Calculated properties

crystal, case, theory, remark, activation energy from the adsorbed reactant [eV], transition-state energy relative to the gas-phase reactant [eV], "transition-state destabilisation relative to the clean surface, both energies referenced to the gas (positive = less stable) [eV]"
reaction Mo(N(CH3)2)4* → Mo(N(CH3)2)3* + N(CH3)2* on Mo(110) precovered with 3.4 C2H5 per nm², 1.75 nm² cell, rev-vdW-DF2, this method missed its lab check on clean surfaces' barriers, 0.49, -1.86, 2.10